Calculated properties

DFT (LDA) run on Be2LaScO5 (Cc) (remark: doubtful: it includes the strain energy of another functional's geometry) finished: ΔEf = -3.45 eV per atom
PET-OMat-S (machine-learned potential) run on NbW2MoSi8 (Cmmm, orthorhombic) finished: ΔEf = -0.40 eV per atom
BLYP run on ordered TiTa0.5Nb0.5SiGe (Pmm2, orthorhombic) (remark: doubtful: it includes the strain energy of another functional's geometry) finished: ΔEf = -0.17 eV per atom
DFT (PBEsol) run on Sn2SiGe3 (Cm) finished: ΔEf = 0.06 eV per atom
DFT (PBE) run on ordered Sn0.75Ge0.25Se (R3m, rhombohedral) (remark: doubtful: it includes the strain energy of another functional's geometry) finished: ΔEf = -0.35 eV per atom
rev-vdW-DF2 run on cobalt(II) iodide (P-3m1, trigonal), nanosheet, 1L finished: ΔEf = -0.25 eV per atom
DFT (r2SCAN) run on Sc5InN6 (P-3m1, trigonal) finished: ΔEf = -1.82 eV per atom
PBE+D3(BJ) run on VNbS4 (Pm, monoclinic) finished: ΔEf = -1.06 eV per atom